Calculated properties

MgHf₄N₅ (I4/m, No. 87), neutral Nᵢ, 30-atom cell by DFT (r2SCAN) -> mean density of states in a window of roughly ±0.4 eV centred on EF 0.176 states/eV per atom
ordered Sb₂PTe₀.₅S₁.₅ (Cm, No. 8) by HSE06+D3 -> theoretical band-gap energy 0.54 eV
Cd2HgS2Te (I-4m2) by SevenNet-l3i5 (machine-learned potential) (remark: without LO-TO splitting) -> top zone-centre optical mode 244 cm-1
KCuO2, (100) film, about 9 Å thick by DFT (r2SCAN) -> conduction band minimum below the vacuum level 3.08 eV
Sc₂Ni₂Si(010) (C2/c, No. 15), 5.0 Å film by DFT-PBEsol -> specific surface energy 1.86 J m-2
Ta2O5 (Cmmm), As substituting for Ta, 1 in 12 by DFT-PBEsol -> a-axis lattice constant 3.824 angstrom, unit-cell edge length b 12.92 angstrom, c lattice constant 3.827 angstrom, average nearest-neighbor distance at the 6-coordinate dopant site 1.867 angstrom, relative variation of the volume per atom -1.882 %
Ca2Zn3In (Cm), Hg substituting for In, 1 in 4 by optB88-vdW (remark: doubtful: it includes the strain energy of another functional's geometry) -> substitutional energy -0.32 eV
Ca₇MgC₁₆ (Fmmm, No. 69) by DFT (r2SCAN) -> cell volume per atom 16.7 A^3/atom
SrI2 (Pbca), Te substituting for I (3-fold site), 1 in 16 by DFT (r2SCAN) -> cell spin magnetic moment 1 μ_B
In4HgSeTe2 (P2/m), Sb substituting for Hg, 1 in 4 by DFT-PBEsol -> substitutional energy -0.05 eV
Sc2VC2 (C2/c), (010) surface, 9.7 Å film by DFT (r2SCAN) -> mean density of states in a window of roughly ±0.2 eV centred on EF 0.731 states/eV per atom
Li₂TeCl₆ (P-31m, No. 162), freestanding sheet, 1 layer by r²SCAN+D3(BJ) -> hole effective mass (harmonic mean over directions) 2.909 m0